hexagonal NbAuAl [P-6m2, no. 187] was studied in r2SCAN, where its average atomic basin volume of niobium from Bader analysis equals 15.6 Å3, its average atomic basin volume of gold from Bader analysis equals 25.2 Å3 and its average atomic basin volume of aluminum from Bader analysis equals 9.8 Å3.

Within r2SCAN, monoclinic CuAu2Zn8 [C2/m, no. 12] is found to have an average atomic basin volume of copper from Bader analysis of 14.4 Å3, an average atomic basin volume of gold from Bader analysis of 21.7 Å3 and an average atomic basin volume of zinc from Bader analysis of 13.6 Å3.

Within r2SCAN, beta-copper pyroarsenate is found to have an average atomic basin volume of copper from Bader analysis of 10.5 Å3, an average atomic basin volume of arsenic from Bader analysis of 7.4 Å3 and an average atomic basin volume of oxygen from Bader analysis of 14.3 Å3.

Within r2SCAN, monoclinic SrAu9Zn3 [C2/m, no. 12] is found to have an average atomic basin volume of strontium from Bader analysis of 17.3 Å3, an average atomic basin volume of gold from Bader analysis of 20.4 Å3 and an average atomic basin volume of zinc from Bader analysis of 11.7 Å3.